Computed values

formula, case, method, remark, ⁶⁷Zn NMR quadrupolar coupling parameter C_Q [MHz]
low-density a-InGaZnO4 (ρ = 4.75 g/cm³), "Zn atom (bonded to 4 O; 2.99 Å from the defect) at an O vacancy (charge 0; the missing O was bonded to 1 In, 1 Ga and 2 Zn; nearest metals Zn at 2.1 Å, Ga at 2.2 Å, In at 2.3 Å, Zn at 2.4 Å and Zn at 3.0 Å)", HSE06 on r2SCAN geometries, such values missed their lab check; a learned potential made the glass, 31.1
In-Zn-O in the amorphous phase (In:Zn at. ratio 1:3), "Zn atom (bonded to 4 O; 2.92 Å from the defect) at an O vacancy (charge +2; the missing O was bonded to 4 In; nearest metals In at 2.2 Å, In at 2.5 Å, In at 2.6 Å, In at 2.6 Å and Zn at 2.9 Å)", LAK on r2SCAN geometries, "such values missed their lab check; a learned potential made the glass; the sign means little, as η is near 1", -15.0